Within r²SCAN, the Σ21 (111) twist grain boundary in fcc Au is found to have a shortest Au-Au distance of 2.73 Å.